First-principles data

## rutile SnO2 (P42/mnm), Ta on Sn's site next to a vacancy of Sn, charge -2, spin 1/2, about C1 symmetry, nucleus: Sn with 6 O at 1.97 to 2.10 Å, 5.07 Å from the atom with the most spin
DD-PBE0 on HSE06 geometries results
remark: the isotropic part lacks core polarization
isotropic component of the tin-119 hyperfine tensor: 13.5 MHz
¹¹⁹Sn dipolar hyperfine coupling T (A∥ = a_iso + 2T): -0.96 MHz